First-principles data

Calculations on a 4-atom Mg cluster on the bare, p(2×2)-reconstructed Si(100) surface with buckled dimers (lowest form found, unreacted with the surface) with r²SCAN+rVV10 (remark: this method missed its lab check) yield a formation energy per atom relative to the bulk metal of -0.35 eV, a binding energy per atom relative to free atoms (positive = bound) of 2.17 eV and a fragmentation energy into adsorbed clusters of 2 and 2 atoms of 0.04 eV. Calculations on one N2 molecule in TiSi$_2$O$_6$ in the amorphous state (at one cell's lowest site, centred 2.55 Å from the nearest atom of the undisturbed glass, closest contact N to Ti 2.40 Å) with r²SCAN on r²SCAN+rVV10 geometries (remark: not checked against measurements; a learned potential made the glass) yield a ΔE$_{sol}$ (free gas → dissolved state, negative if exothermic) of 0.07 eV. With rev-vdW-DF2, we obtain for H2O adsorbed on Ru(0001) precovered with 1.9 (MeCp) per nm² (1.59 nm² cell) a nearest-neighbour O_ads–Ru_surf distance of 2.36 angstrom and an adsorbate O–H bond length of 0.98 angstrom. Calculations on rutile TiO2 with 1 Sc for Ti and 1 interstitial Li in 16 formula units (lowest arrangement found, stress-free, space group P1) with HSE06 on r²SCAN+rVV10 geometries (remark: not checked against measurements; the rutile cell can't hold a distortion that may lower it) yield a calculated band gap of 3.49 eV. Calculations on zinc blende ZnO with Li on 25% of the cation sites and Ga on 25% of the cation sites (stress-free, one quasi-random Zn24Li12Ga12O48 cell) with r²SCAN+rVV10 (remark: not checked against measurements) yield an a of 4.477 angstrom. With r²SCAN+rVV10, we obtain for the reaction P2(g) → P2* (adsorption of a growth species) on c(4×4)β reconstruction of clean AlAs(001) (1.28 nm² cell) (remark: a bond of the slab itself opens) a shortest bond from the adsorbed P to the surface's As of 2.34 Å. With HSE06 on r²SCAN geometries, we obtain for an In atom (bonded to 5 O at 2.12 to 2.34 Å) in amorphous oxide with a metal composition of In:Ga:Zn = 5:1:6 (defect-free, quenched sample 6) (remark: such values missed their lab check, which had only other elements; a learned potential made the glass) a quadrupole coupling constant C_Q of ¹¹⁵In of 257 MHz. With r2SCAN, we obtain for H on Sb's site in AlSb (F-43m) (neutral, H relaxed off the site, like an interstitial beside a vacancy) (remark: rough, as an atom is too loosely held to be harmonic) a H–Al stretching force constant for the nearest Al among the neighbors of H and of its initial site of 10.8 eV/Å², a H–Al stretching force constant for the 2nd to 3rd nearest Al atoms among the neighbors of H and of its initial site of -0.2 eV/Å², a H–Sb bond-stretching force constant k (2 closest Sb among the neighbours of H and of its original site) of 0.5 eV/Å² and a radial force constant for the 4th shortest H–Al contact (counting Al atoms neighbouring H or its unrelaxed site) of -0.2 eV/Å². Calculations on Zr-doped InGaZnO$_4$ (R3m, 4% of Zn sites, 4.9×10²⁰ cm⁻³) (crystal with Ga and Zn in separate layers, periodic array of neutral dopants, at the undoped r2SCAN lattice, no spin-orbit coupling) with LAK on r²SCAN geometries (remark: not checked against measurements) yield a band velocity at the Fermi surface normalized to the undoped band's (corrected for the dopant array's band folding) of 1, a fraction of spectral weight remaining in the unfolded band at the Fermi surface (FS) of 98 %, a proportion of the band's wavefunction weight on Zr sites at E = E$_F$ of 0.2 % and a band weight on replaced host atom (undoped, at FS) of 0.3 %. Calculations on the reaction O-H* + Sn(iPr)(NMe2)3 → O-Sn(iPr)(NMe2)2* + HNMe2 (first ligand exchange) on hydroxylated α-Al$_2$O$_3$(0001) with 15.3 bridging OH per nm² (1.37 nm² cell) with r²SCAN+rVV10 (remark: this method missed its lab check on barriers; includes a rearrangement after desorption; the saddle may be that of another motion) yield an overall barrier E$_b$ (biggest climb from any state to a downstream state, up to and including desorption) of 0.71 eV. Calculations on a single zirconium atom on the (100) face of tungsten with transition-state theory on PBEsol with r²SCAN+rVV10's prefactor (remark: the same calculation in r2SCAN+rVV10 missed its lab check on barriers) yield a hopping rate per path in the easiest direction at 25 °C of 1.4e-08 s⁻¹, a hopping rate per path in the easiest direction at 100 °C of 0.00017 s⁻¹, a hopping rate per path in the easiest direction at 250 °C of 8.1 s⁻¹ and a hopping rate per path in the easiest direction at 400 °C of 3100 s⁻¹. With ωB97M-V//ωB97X-D3(BJ), we obtain for the gas-phase dissociation V(NtBu)F3⁺ → VF3 + NtBu⁺ (rearranged) (remark: not checked against measurements; the double hybrid and the other functionals disagree; spin-contaminated; the ion is at best metastable) an energy of dissociation at 0 K of -0.59 eV. With r2SCAN, we obtain for the polar Pca2₁ phase of ZrO$_2$ with 6.25 cat.% Ba and 12.5 cat.% Nb (stress-free, one quasi-random Zr26Nb4Ba2O64 cell) (remark: not checked against measurements) a bulk modulus (Voigt–Reuss–Hill average) of 152 GPa and a Hill shear modulus, G$_H$ of 86 GPa. Calculations on the step Hf(CH$_3$)* + H* → Hf* + CH$_4$* on Si-terminated HfSi(210) with axes ordered b < c < a with r²SCAN+rVV10//rev-vdW-DF2 (remark: the same calculation in rev-vdW-DF2 missed its lab check; the saddle is only one stage's, and another may be higher; a lower minimum lies just before the saddle; DFT didn't follow the whole path) yield an activation energy relative to the separately adsorbed reactants of 0.86 eV. With r²SCAN on HSE06 geometries, we obtain for a B-on-N antisite defect paired with a B-on-N antisite defect in h-BN (at the measured lattice, charge -1, spin 1/2, about Cs symmetry, nucleus: N with 3 B at 1.44 to 1.45 Å, 3.61 Å from the atom with the most spin, mean of 2 alike) (remark: in a test radical the isotropic part was over 25% off the all-electron value) a ¹⁴N Fermi contact hyperfine constant of 1.72 MHz and a ¹⁴N anisotropic hyperfine constant b (A∥ = a + 2b) of 0.50 MHz. Calculations on Mg migration by the interstitial mechanism in WN (Pm-3m) with r2SCAN (remark: not checked against measurements; a structure wasn't relaxed in its final electronic state) yield a migration energy for three-dimensional diffusion of 7.66 eV and a dissolution energy of Mg at the rate-limiting saddle point (reference: bulk magnesium) of 6.36 eV. With r²SCAN+rVV10//rev-vdW-DF2, we obtain for Si$_2$H$_6$ on MnP-type RhSi(011) (axes b < a < c), Si termination, precovered with 8.8 Cl per nm² (1.58 nm² cell) (remark: the same calculation in rev-vdW-DF2 missed its lab check on clean surfaces; an adsorbed state may be short-lived; it binds differently on the clean surface) an adsorption energy difference from the bare surface (positive if weaker) of 0.72 eV. With DD-PBE0 on HSE06 geometries, we obtain for a Li-for-Ga substitution paired with a Si-for-Ga substitution in wurtzite GaN (P6$_3$mc) (charge +1, spin 1, about C1 symmetry, nucleus: N with 3 Ga at 1.90 to 1.92 Å and 1 Li at 1.93 Å, 3.37 Å from the atom with the most spin) a ¹⁴N Fermi contact hyperfine constant of 3.58 MHz, a ¹⁴N anisotropic hyperfine constant b (A∥ = a + 2b) of 2.25 MHz, a quadrupolar coupling constant C$_Q$ for nitrogen-14 of -1.36 MHz and a Voronoi spin population of the atom of 0.099 electrons. Calculations on gaseous ZnH(NHtBu) (name: (tert-butylamido)hydridozinc) with binary-encounter-Bethe (BEB) theory on G0W0 levels//ωB97X-D3(BJ) (remark: not checked against measurements) yield a peak position of the electron-impact ionization cross section of 78 eV. With transition-state theory on HSE06-D3(BJ)//r²SCAN+rVV10, we obtain for the reaction SnCl2(g) → SnCl2* (addition to dangling bonds; the Sn atom bridges the two sites) at the two atoms of one dimer (bare Ge and bare Ge) on otherwise H-covered Ge(001)-2×1 (2.56 nm² cell) (remark: r2SCAN+rVV10 missed its lab check on barriers; a barrierless path may exist; a lower path may exist) a log k (base 10, s⁻¹) referenced to the adsorbed state, T = 300 °C of 4.2, a log k (base 10, s⁻¹) referenced to the adsorbed state, T = 400 °C of 5.6 and a log k (base 10, s⁻¹) referenced to the adsorbed state, T = 500 °C of 6.5. Calculations on an O atom (bonded to 1 Ga and 2 Zn at 1.86 to 1.95 Å) in amorphous gallium zinc oxide with an atomic Ga:Zn ratio of 1:5 (defect-free, quenched sample 6) with HSE06 on r²SCAN geometries (remark: such values missed their lab check; a learned potential made the glass) yield a ¹⁷O QCC (C_Q) of 4.67 MHz. With r²SCAN on r²SCAN+rVV10 geometries, we obtain for the reaction Si-O + CH3OH → Si-OCH3 + H-O of one molecule with one Si-O bond in HfSiO$_4$ in the amorphous state (at one 1.62 Å bond picked for a low transition state, with the attacked Si bonded to 4 O, and the leaving O to 1 Si and 2 Hf at angles of 93° and 171° to the bond) (remark: barely checked against measurements; a learned potential made the glass; other bonds change too; probably about 0.2 eV too low, to judge by coupled cluster on molecules; the search is unsure in glasses with a metal; the highest of 2 saddles; includes the molecule's move from another atom, where it may react more easily; the attacked bond doesn't fully break; a higher saddle may lie on the way) a barrier height from the molecule's lowest-energy configuration adjacent to the bond of 1.33 eV. With rev-vdW-DF2, we obtain for Hf[N(CH3)2]4 on pristine Nb(110) (coverage 0.81 per nm², intact) a shortest interfacial N-Nb bond, adsorbate N to substrate Nb of 2.32 angstrom. Calculations on an O atom (bonded to 3 Ga; 3.93 Å from the defect) at interstitial H (charge +1; as a hydroxyl; nearest metals Ga at 2.4 Å, Ga at 2.4 Å, Ga at 2.8 Å, Zn at 2.9 Å and Ga at 3.0 Å) in amorphous gallium zinc oxide with an atomic Ga:Zn ratio of 5:1 with HSE06 on r²SCAN geometries (remark: such values missed their lab check; a learned potential made the glass) yield a ¹⁷O QCC (C_Q) of 6.49 MHz. With r²SCAN with HSE06 band edges, we obtain for the Fe interstitial in B-Nb$_2$O$_5$ (C2/c) (in the growth that favours it most, with chemical potentials relative to the elements of 0 eV for Fe) (remark: a lower state may be missing; not checked against measurements) a formation energy in the +4 charge state with the Fermi level at the valence band maximum of -10.08 eV, a formation energy in the +3 charge state with the Fermi level at the valence band maximum of -8.79 eV, a formation energy in the +2 charge state with the Fermi level at the valence band maximum of -6.13 eV, a formation energy in the +1 charge state with the Fermi level at the valence band maximum of -2.72 eV, a formation energy in the 0 charge state with the Fermi level at the valence band maximum of 1.00 eV and an E$_{form}$ (E$_F$ at midgap) of -2.69 eV. Calculations on lithium interstitial at the As-core 30-degree Shockley partial in cubic BAs (F$\bar{4}$3m) (Burgers vector 1/6⟨112⟩, line along ⟨110⟩, glide plane (111), core structure: glide set, with its core atoms paired along the line, one defect per 13.5 Å of line) with r2SCAN yield a nearest-neighbour distance of Li in the bulk, charge state +1 of 2.12 angstrom and a Lowdin charge of Li, bulk defect in charge state +1 of 0.77 e. Calculations on an F atom (bonded to Ti; accepting an H bond from O; one of 4 alike) of intact adsorbed TiF4 on α-quartz SiO$_2$(0001) with a geminal silanol density of 9.7 nm⁻² (coverage 0.70 per nm²) with PBEsol ΔSCF on r²SCAN+rVV10 geometries (remark: not checked against measurements) yield a ΔBE(F 1s) vs. F bonded to Ti in TiF$_4$(g) of -2.59 eV. Calculations on TiO$_2$:P (anatase, 4 P in place of Ti plus 1 vacant Ti site per 16 f.u.) (lowest arrangement found, stress-free, space group P1, the ideal anatase cell's axes a ≤ b) with LDA (remark: not checked against measurements; includes local shifts around the defects) yield a polar displacement parallel to a averaged over titanium sites of 0.013 angstrom, an average b-axis polar displacement of titanium atoms of 0.120 angstrom, a site-averaged Ti polar displacement δ$_c$ of 0.084 angstrom and a formal-charge ionic polarization of 38.4 μC/cm2. Calculations on the reaction Pt(CH3)3(Cp)* + H* → Pt(CH3)2(Cp)* + CH4* on Pt(111) with r²SCAN+rVV10//rev-vdW-DF2 (remark: this method puts whole depositions too far uphill; an adsorbate's ring lies on the surface, and has nearly left its metal) yield a ΔE of reaction with adsorbates at infinite separation of -2.23 eV. Calculations on As on Ga's site next to N on As's site in zinc-blende GaAs (F-43m) (in its lowest form at each charge) with DD-r²SCAN yield a relaxation volume in charge state 0 of -17.1 Å3, a rate of change of formation energy with (001) in-plane biaxial tensile strain at charge 0 of 92 meV/%, a dE_f/dε for uniaxial stress ∥ [110] (ε > 0 in tension, q = 0, min. over orientations) of -20 meV/% and a dE_f/dε for uniaxial stress ∥ [110] (ε > 0 in tension, q = 0, max. over orientations) of 110 meV/%. With rev-vdW-DF2, we obtain for the reaction Ni(CH2CHCH2)(Cp)* → Ni(CH2CHCH2)* + (Cp)* on Al/Ni-terminated NiAl(110) precovered with 12.8 Al per nm² (0.94 nm² cell) (remark: the barrier may be far too high, as the path may not begin at the reactant's lowest pose; the saddle has no imaginary mode on a rigid slab; DFT didn't follow the whole path) a ZPE correction to E$_a$,fwd of 0.04 eV. With rev-vdW-DF2//r²SCAN+rVV10, we obtain for the etch step (*C)3CF + HF(g) → (*C)2CF2 + *CH (HF breaking the C-C back bond) on diamond(111) surface with a full monolayer of F, one per top C atom (0.88 nm² cell) (remark: r2SCAN+rVV10 missed its lab check on barriers) an E(TS) − E(adsorbed reactants) of 9.81 eV, a ΔE‡ measured from the separated reactants of 9.72 eV, a reverse barrier height of 1.67 eV and a ΔE‡_overall (maximum of E$_j$ − E$_i$ with state j after state i) of 9.81 eV.